First-principles data

Compound  Space group  Case  Method  Result
MgZnO2  Cm  uniaxial strain ∥ [100]: -1%  PBE  lattice parameter a 11.75 Å; unit cell dimension b 3.312 Å; c 7.762 Å; ρ_calc 4.134 g cm⁻³; mean nearest-neighbour distance 1.989 Å; shortest Zn nearest-neighbour distance 1.988 Å
alpha-magnesium dihydride  -  under an applied pressure of 8 GPa  PBE  calculated minimum direct band gap 4.891 eV